Calculated properties

crystal; space group; system; method; remark; a_iso(²⁷Al) [MHz]; axial part b of the aluminum-27 hyperfine interaction (A∥ = A_iso + 2b) [MHz]
wurtzite AlN; P63mc; Mo on Al's site, charge +1, spin 1, about C3v symmetry, nucleus: Al with 4 N at 1.89 to 1.91 Å, 3.22 Å from the atom with the most spin, mean of 3 alike; DD-PBE0 on HSE06 geometries; the isotropic part lacks core polarization; 7.86; 0.97
sapphire (alumina); -; nitrogen at the oxygen position adjacent to silicon at the aluminum position, charge -1, spin 1/2, about C1 symmetry, nucleus: Al with 5 O at 1.87 to 2.01 Å and 1 N at 1.92 Å, 3.25 Å from the atom with the most spin; r²SCAN on HSE06 geometries; "this charge is never the stable one; the isotropic part lacks core polarization"; 20.6; 0.97